r2SCAN meta-GGA run on Co3 Fe14 Y2(10-11) slab (space group R-3m, No. 166) finished: surface energy γ = 2.0 J m⁻²
r2SCAN meta-GGA run on Fe1 Ir1 (space group R-3m, No. 166) finished: bulk modulus = 254 GPa
r2SCAN meta-GGA run on O5 V4 (space group I4/m, No. 87) finished: formation energy = -2.5 eV per atom
r2SCAN meta-GGA run on Hf2 Li4 S6 Ti1 (space group P2_1/m, No. 11), non-spin-polarized finished: atomic volume = 16 Å³ per atom
r2SCAN meta-GGA run on Ca1 Sn2 Zn1 (space group Cmcm, No. 63) finished: formation energy = -0.3 eV per atom
r2SCAN meta-GGA run on In3 La2 N5 (space group Cmc2_1, No. 36) finished: theoretical density = 6.76 g/cm^3, energy above the convex hull of competing phases = 30 meV/atom, E_coh = 4.54 eV per atom
r²SCAN+U+rVV10 run on TiTaF7 (space group Imma) finished: calculated Eg = 0.0 eV
r2SCAN meta-GGA run on Ge1 Pd2 V1 (space group P6_3/mmc, No. 194) finished: atomic volume = 16 Å³ per atom
r²SCAN+rVV10 run on Ag1 Sb1 Se1(10-2) slab (space group P2_1/c, No. 14) finished: WF = 4.5 eV
DFT (PBEsol) run on Mo1 V1(210) slab (space group Pm-3m, No. 221) finished: surface energy γ = 3.3 J m⁻²
vdW-DF-cx run on Ge1 Se1 Te1 (space group P2_1/m, No. 11) finished: atomic volume = 26 Å³ per atom
r2SCAN meta-GGA run on Cr6Pt (space group C2/m) finished: formation energy = -0.1 eV per atom